Simulation summary

Calculations on the reaction O-H* + HfCp(NMe2)3 → O-Hf(C5H5)(NMe2)2* + HNMe2 (HfCp(NMe2)3 = (cyclopentadienyl)tris(dimethylamido)hafnium) at a full inhibitor layer of 3-hexyne (bound by hexyne + H* → C6H11*; 2.5 per nm²), less one molecule per cell, on amorphous HfO₂ surface with an OH density of 6.7 nm⁻² (10 Pa gas pressure, 1.19 nm² cell) with transition-state theory on optB88-vdW//r2SCAN+rVV10 (remark: not checked against measurements; a spectator ligand has slipped on or left its metal; one patch of a glass that a learned potential made; with estimated vibrations) yield a log10 of the rate constant of the reverse reaction in s⁻¹ at 250 °C of 12.2.
With PBEsol ΔSCF on r2SCAN geometries, we obtain for Ruᵢ in 4H-carborundum (4H polytype, charge +2, atom: C with 4 Si at 1.90 to 2.00 Å and 1 Ru at 2.22 Å, 2.2 Å from the defect) (remark: such values missed their lab check) a C 1s binding energy shift with respect to the corresponding site in the pristine bulk of 1.49 eV and a C 1s BE shift referenced to the mean over C sites in the pristine host of 1.51 eV.
Calculations on CH₂C(CH₂)NCCH₂(ads) → CH₂C(CH₂)N(ads) + CH₂C(ads) on Al-terminated theta-CuAl₂(001) with RPBE//rev-vdW-DF2 (remark: the surface itself rearranges) yield an Ea from the adsorbed reactant of 1.13 eV.
Calculations on V₂B₃ [Cmcm] (crystal structure from r2SCAN, cell edges c, a, b in order of increasing length) with HSE06 hybrid DFT yield a mean Fermi velocity vF of 5.26 ×10⁵ m/s.
Calculations on the reaction Mo(CH2CCH2)Cp(CO)2* → MoCp(CO)2* + CH2CCH2* on Mo(321) with r2SCAN+rVV10//rev-vdW-DF2 (remark: this method puts whole depositions too far uphill) yield a reaction energy with each species adsorbed separately of -0.78 eV.
Calculations on a Zn atom (neighbours O at 1.98, 2.03, 2.04 and 2.14 Å; H at 1.71 Å; nearest metal Ga at 2.84 Å; 1.71 Å from the defect) at interstitial H (charge -1; as H on metal; nearest metals Zn at 1.7 Å, Ga at 1.8 Å, Zn at 2.7 Å, Ga at 2.9 Å and Zn at 3.0 Å) in amorphous-phase InGaZnO₄ with r2SCAN ΔSCF (remark: not checked against measurements; a learned potential made the glass; usually not the lowest form at this charge; without the cell's charged background, about 0.2 eV higher per unit of positive charge) yield a zinc 2p core-level binding energy minus its mean value in the film without defects of -0.13 eV.
With HSE06 on r2SCAN geometries, we obtain for Si₃Ge in the P-4m2 structure with 2.08% substitution of Si by In (7.5×10²⁰ cm⁻³) (ordered alloy, periodic array of neutral dopants, site beside 2 Si and 2 Ge, at the undoped r2SCAN lattice, site symmetry mm2, no spin-orbit coupling) (remark: not checked against measurements; another form is close in energy, and other methods may prefer it) a Fermi level depth below the valence band maximum (undoped host, rigid-band approximation, same hole concentration) of 0.277 eV and a DOS at the Fermi level in the rigid-band approximation (undoped host, same hole density) of 4.4e+21 per eV per cm³.
With optB88-vdW//rev-vdW-DF2, we obtain for Rh(acac)3 on Rh(111) with 15.9 preadsorbed Si atoms per nm² (1.57 nm² cell, acac: acetylacetonate) (remark: the same calculation in rev-vdW-DF2 missed its lab check on clean surfaces; it binds differently on the clean surface) a ΔΔE_ads vs. clean surface (positive = weaker binding) of 1.66 eV.
Calculations on AlH₃I adsorbed on the Al-terminated Al₃Ti(110) surface with RPBE//rev-vdW-DF2 (remark: the same calculation in rev-vdW-DF2 missed its lab check; some starts fell apart, so it may be short-lived) yield a formation energy, ΔE_form, using solid Al, HI gas and H₂ gas as references of -1.48 eV.
Calculations on Bi on Ti's site in anatase TiO2 [I41/amd] with DD-RSH-CAM yield a shortest Bi–O bond length, q = +1 of 2.03 Å, a displacement of Bi from the lattice site in charge state +1 of 0.00 Å, a shortest Bi–O bond length, q = -1 of 2.18 Å and a displacement of Bi from the lattice site in charge state -1 of 0.00 Å.
With r2SCAN+rVV10//rev-vdW-DF2, we obtain for the dissociation of adsorbed SiH₃OH into adsorbed SiH₃ and adsorbed OH on the Ru/Si-terminated (110) surface of CsCl-type RuSi (remark: not checked against measurements) a reaction energy with each species adsorbed separately of 0.80 eV.
With r2SCAN+rVV10//rev-vdW-DF2, we obtain for Ru(EtCp)(dmpd) adsorbed on Ru(10-15) (dmpd: 2,4-dimethylpentadienyl) (remark: the same calculation in rev-vdW-DF2 missed its lab check) an adsorption energy ΔE_ads (exothermic negative) of -4.70 eV and a formation energy, ΔE_form, using solid Ru, CH₄ gas and H₂ gas as references of 11.09 eV.
With HSE06 (partly with r2SCAN force constants) + T-matrix and Boltzmann transport, we obtain for Sb_Zn in B4 zinc(II) oxide (defect charge +1, concentration 1e20 cm⁻³, carrier-phonon scattering not included) (remark: the same calculation in r2SCAN missed its lab check on dopants that give free carriers; the defect's scattering is probably a little low) an in-plane (⊥ c) lattice thermal conductivity at 300 K of 22.4 W m⁻¹ K⁻¹ and a lattice thermal conductivity along the c axis at 300 K of 23.8 W m⁻¹ K⁻¹.
With scalar-relativistic ωB97M-V, we obtain for a pair of neutral Cd and Sb atoms in vacuum (state: lowest found, energy reference: free atoms) (remark: not checked against measurements) an interaction energy at a separation of 2.4 Å of 0.570 eV, an interaction energy at a separation of 2.6 Å of 0.050 eV and an interaction energy at a separation of 2.8 Å of -0.150 eV.
With ωB97X-D3(BJ), we obtain for gaseous Cu(dmap)2 (name: bis(1-dimethylamino-2-propoxo)copper) a zero-point energy of 9.476 eV.
With rev-vdW-DF2, we obtain for ScBr₃ adsorbed on the ScSi (010) face terminated by scandium and silicon (c axis shortest, b axis longest) (remark: this method missed its lab check on binding energies; the program warned about an electronic state) an adsorption Gibbs free energy ΔG_ads(T, p) at T = 200 °C and p = 10 Pa, harmonic approximation of -2.65 eV, an adsorption Gibbs free energy ΔG_ads(T, p) at T = 300 °C and p = 10 Pa, harmonic approximation of -2.38 eV and an adsorption Gibbs free energy ΔG_ads(T, p) at T = 400 °C and p = 10 Pa, harmonic approximation of -2.10 eV.